Computed values

## barium strontium titanium oxide BaSrTi₂O₆ (space group P4mm)
optB88-vdW results
calculated band gap: 1.76 eV
experimental value: Ba0.5Sr0.5TiO3 (alloy, Pm-3m): optical gap = 3.96 eV (film)

## cadmium manganese telluride Cd₃MnTe₄ (space group Pmm2), (001)-plane biaxial strain: +1.5%
PBEsol results
net magnetic moment: 0.00 μB/atom

## Mg3Se2S (space group Cmc21), +1.5% biaxial strain in the (010) plane
PBE results
calculated smallest direct gap: 2.842 eV

## PbBaO₂S (space group P4/mmm), at a pressure of 10 GPa
PBE results
density of states at the Fermi level: 0.239 states/eV per atom

## Ta₂NbRu₃ intermetallic (space group P4/mmm), [100]–[001] shear strain: +1.5%
revPBE results
calculated band gap: 0.00 eV

## rock-salt ThN
LDA (VWN) results
density of states within about 0.2 eV of the Fermi level: 0.490 states/eV per atom
mean Fermi velocity: 7.074 10⁵ m/s

## hafnium tantalum tungsten nitride HfTa₂W₄N₇ (space group C2/m)
r²SCAN results
volume: 10.8 Å³/atom

## Fe₆Co₅Ni intermetallic (space group Pmmm)
MEAM (force field) results
remark: without LO-TO splitting
highest zone-center phonon frequency: 302 cm-1

## Mg₂SSe (space group R3m)
PBEsol results
lowest optical phonon at the zone centre (negative if imaginary): 65.43 cm⁻¹

## Mo₃Se₂S₄, nanosheet
r²SCAN results
ionization energy: 5.92 eV

## NiCoGeSi (space group Pmc2₁), under uniaxial strain of +3% in the [100] direction, other dimensions fixed
r²SCAN results
density of states within about 0.2 eV of the Fermi level: 0.299 states/eV per atom

## Al2PAs (space group P3m1)
PBE results
remark: doubtful
mean electron effective mass: 0.32 m_e

## Pb₂AsTaS₆ (space group C2/m)
PBE results
remark: doubtful
mean electron effective mass: 0.14 m_e

## PtBi₂ intermetallic (space group I4/mmm), (001)-plane biaxial strain: +1%
LDA results
calculated band gap: 0.00 eV
experimental value: unstrained PtBi2 (phase not stated): band gap = 0 eV (a metal, no gap)

## InAl intermetallic (space group R-3m)
SevenNet-l3i5 (machine-learned potential) results
volume: 21.8 Å³/atom

## lead zinc telluride PbZnTe₂ (space group R3m)
PET-OMAD-S (machine-learned potential) results
lowest optical phonon at the zone centre (negative if imaginary): 20.59 cm⁻¹